Calculated properties

crystal  case  functional  remark  log₁₀ of uptake rate on TiN(100) over SiO2 (lower limit, 150 °C)  log₁₀ of uptake rate on TiN(100) over SiO2 (lower limit, 250 °C)  log₁₀ of uptake rate on TiN(100) over SiO2 (lower limit, 350 °C)  upper bound on log10(r_TiN(100)/r_SiO2) at 150 °C  upper bound on log10(r_TiN(100)/r_SiO2) at 250 °C  upper bound on log10(r_TiN(100)/r_SiO2) at 350 °C
bare TiN(100) versus amorphous SiO2 with 4.1 OH per nm²  initial uptake of dicarbonyl(methylcyclopentadienyl)(nitrosyl)molybdenum after the inhibitor acetylacetone (enol) (100 Pa; a full layer wherever it stays), precursor at 10 Pa  transition-state theory on optB88-vdW//r2SCAN+rVV10 (no better than guessing on published processes)  r2SCAN+rVV10 missed its lab check on sticking probabilities; first steps on ideal surfaces, not a film's selectivity; one patch of a glass that a learned potential made; the limits are for a further step that takes 1 s or no time; the slab has a lower form; this approach missed its lab check on selectivity; uptake on TiN(100) may be too low  -47.3  -29.8  -25.4  -10.7  -9.1  -8.0